First-principles data

| formula | symmetry | system | theory | result |
|---|---|---|---|---|
| TiMn2Al5 | No. 139 | - | DFT (r2SCAN) | energy of formation -0.39 eV/atom |
| Hf2ZrSiO8 | No. 121 | - | hybrid DFT (HSE06) | highest vibration at Γ, without the longitudinal shift, in HSE06 856 cm⁻¹; strength of the strongest infrared line in HSE06 3823 km/mol per formula unit; strength per volume of all the infrared lines in HSE06 97.70 km/mol per Å³; share of the strongest infrared line in the strength of all, in HSE06 31 %; frequency of the strongest infrared line in HSE06 604 cm⁻¹ |
| La4GeTe3 | No. 65 | - | r2SCAN, from the optical spectrum | plasma energy of the free electrons 3.11 eV |
| D024 TiPd3(20-21) | No. 194 | - | DFT (r2SCAN) | surface energy 1.99 J/m2 |
| BaIn2Sb4 | Pnma | temperature: 600, carriers: electrons, doping: 19 | DFT (r2SCAN) | rate at which polar phonons scatter electrons in the pure crystal at 600 K 67.1 per ps; electrons' deformation potential 2.3 eV; electronic permittivity, as AMSET was given it 19.7; static permittivity, as AMSET was given it 34.3; polar phonon's effective energy 14 meV |
| Th4SiBi3 | No. 13 | - | r2SCAN+rVV10 | net moment 0.00 μB/atom |
| Ta2Cr | No. 139 | - | r2SCAN+rVV10 | largest atomic moment 0.58 μB; magnetisation 0.10 T; size of the spin polarisation at Fermi level 36 %; lead of parallel spins over the best other order 8 meV per magnetic atom |
| wolframite-type scandium tantalate | - | - | hybrid DFT (HSE06) | computed least direct gap 5.86 eV; computed band gap with spin-orbit coupling 5.84 eV |
| Sr2PtCu | No. 160 | - | optB86b-vdW | density 5.78 g/cm³; energy above competing phases 60 meV/atom; states at Fermi level 0.72 per eV per atom |
| ZrSnS3(100) | No. 62 | - | r2SCAN+rVV10 | surface energy 0.33 J/m2 |
| cubic scandium(III) oxide | - | - | DFT (r2SCAN) | lattice thermal conductivity in its best direction at 300 K by the Boltzmann equation in r2SCAN 14.21 W/(m K) |
| SrCa3O4 | No. 221 | - | r2SCAN, quasi-harmonic to first order | mean linear thermal expansion at 300 K by r2SCAN 13.11 10⁻⁶/K; mean linear thermal expansion from 300 to 1000 K by r2SCAN 14.3 10⁻⁶/K; mean Grüneisen parameter at 300 K by r2SCAN 1.73; thermal pressure coefficient at 300 K by r2SCAN 4.18 MPa/K |